ordered Cd<sub>0.25</sub>Hg<sub>0.25</sub>Zn<sub>0.5</sub>Se (#8)
functional: r2SCAN
volume: 25.8 Å³/atom

YMnAl2 (Cmcm)
functional: PET-OMat-S (machine-learned potential)
volume: 18.9 Å³/atom

Sc<sub>3</sub>ZnAl<sub>2</sub> (#123), (110) in-plane biaxial strain of +3%
functional: MACE-MPA-0 (machine-learned potential)
volume: 20.1 Å³/atom

BiS<sub>2</sub> (#2)
functional: rVV10
volume: 27.6 Å³/atom